Computed values

We ran r2SCAN+rVV10 on one Ta atom on unsupported 1T-PtSe2 monolayer with one missing Pt atom (remark: this method missed its lab check; may not be converged; the atom pulls one of the sheet's from its place) and found that its ETS (through-sheet penetration, free atom = 0) is -8.47 eV and its formation energy of the pass-through transition state, referenced to bulk Ta is -0.16 eV. We ran HSE06+rVV10 on r2SCAN+rVV10 geometries on a single Pt adatom on free-standing monolayer h-BN with an H-terminated six-atom ring vacancy (6 rim atoms, one H each) (remark: the same calculation in r2SCAN+rVV10 missed its lab check; the highest hop lies on one face, not in the crossing) and found that its ETS (through-sheet penetration, free atom = 0) is -1.10 eV and its energy at the through-sheet saddle point with respect to an adatom on the defect-free sheet is 0.45 eV. When one Cs atom on free-standing pristine monolayer 1T-PtSe2 is calculated with r2SCAN+rVV10 (remark: this method missed its lab check; may not be converged), the ETS (through-sheet penetration, free atom = 0) is 4.16 eV and the formation energy of the pass-through transition state, referenced to bulk Cs is 4.94 eV. When single Ni atom on free-standing monolayer 1H-WSe2 with one Se of the top layer substituted by O is calculated with r2SCAN+rVV10 (remark: this method missed its lab check), the ETS (through-sheet penetration, free atom = 0) is -0.27 eV, the formation energy of the pass-through transition state, referenced to bulk Ni is 4.58 eV and the energy at the through-sheet saddle point with respect to an adatom on the defect-free sheet is 2.33 eV. When one Ti atom on suspended single-layer h-BN with a 21.8° tilt GB made of 5-7 rings, N-N bonded is calculated with r2SCAN+rVV10 (remark: this method missed its lab check; a lower path may be missing; the highest hop lies on one face, not in the crossing), the ETS (through-sheet penetration, free atom = 0) is -0.24 eV, the formation energy of the pass-through transition state, referenced to bulk Ti is 4.64 eV and the energy at the through-sheet saddle point with respect to an adatom on the defect-free sheet is 0.59 eV. When single Ta atom on suspended h-BN monolayer with a tetravacancy centred on one N whose 6 edge atoms are each terminated by one H is calculated with HSE06+rVV10 on r2SCAN+rVV10 geometries (remark: the same calculation in r2SCAN+rVV10 missed its lab check), the ETS (through-sheet penetration, free atom = 0) is -0.04 eV and the energy at the through-sheet saddle point with respect to an adatom on the defect-free sheet is 0.64 eV. We ran HSE06+rVV10 on r2SCAN+rVV10 geometries on one Au atom on free-standing single-layer h-BN with a tetravacancy (one N and its three neighbours) where O replaces each of the 6 rim atoms (remark: the same calculation in r2SCAN+rVV10 missed its lab check) and found that its ETS (through-sheet penetration, free atom = 0) is 0.87 eV and its energy at the through-sheet saddle point with respect to an adatom on the defect-free sheet is 1.20 eV. We ran RPBE on r2SCAN+rVV10 geometries on one Hf atom on a substrate-free 1T-ZrS2 single layer with an isolated S vacancy in the upper atomic plane of S (remark: the same calculation in r2SCAN+rVV10 missed its lab check; may not be converged) and found that its ETS (through-sheet penetration, free atom = 0) is -3.36 eV and its energy at the through-sheet saddle point with respect to an adatom on the defect-free sheet is 1.61 eV. When single Sn atom on freestanding monolayer 1H-MoSe2 with one Mo and three adjacent Se atoms removed from the upper face is calculated with rev-vdW-DF2 on r2SCAN+rVV10 geometries (remark: the same calculation in r2SCAN+rVV10 missed its lab check; the top is a crossing of two electronic states), the ETS (through-sheet penetration, free atom = 0) is -2.70 eV and the energy at the through-sheet saddle point with respect to an adatom on the defect-free sheet is -1.59 eV. We ran rev-vdW-DF2 on r2SCAN+rVV10 geometries on one Cl atom on free-standing pristine monolayer 1H-WS2 (remark: r2SCAN+rVV10 missed the one such barrier measured; partly strain, at r2SCAN+rVV10's lattice constant) and found that its relative energy ΔE at the permeation TS (vs. free atom) is 7.22 eV and its energy relative to ½ Cl2 (at the transition state for passing through) is 8.63 eV. We ran r2SCAN+rVV10 on a single Ru atom on free-standing monolayer 1H-MoS2 doped with O at both S sites of one column (remark: this method missed its lab check) and found that its ETS (through-sheet penetration, free atom = 0) is 0.18 eV, its formation energy of the pass-through transition state, referenced to bulk Ru is 6.86 eV and its energy at the through-sheet saddle point with respect to an adatom on the defect-free sheet is 3.04 eV. We ran rev-vdW-DF2 on r2SCAN+rVV10 geometries on one W atom adsorbed on 2% biaxially tensile-strained free-standing pristine monolayer 1H-WSe2 (remark: the same calculation in r2SCAN+rVV10 missed its lab check; the top is a crossing of two electronic states) and found that its ETS (through-sheet penetration, free atom = 0) is -1.31 eV.